| Formula | Symmetry | Case | Method | Remark | Result |
|---|---|---|---|---|---|
| GeAsSe | Pnna | ruthenium interstitial defect | r²SCAN+rVV10 | the spin is unsure; a lower state may be missing | local moment on the Ru atom (charge -3, in its PAW sphere) 0.07 μB |
| MgZnO2 | Pmc21 | ruthenium interstitial defect, chemically ordered alloy | r2SCAN meta-GGA | the spin is unsure; a lower state may be missing | local moment on the Ru atom (charge +3, in its PAW sphere) 0.81 μB; local moment on the Ru atom (charge +1, in its PAW sphere) 2.28 μB; local moment on the Ru atom (charge 0, in its PAW sphere) 1.67 μB |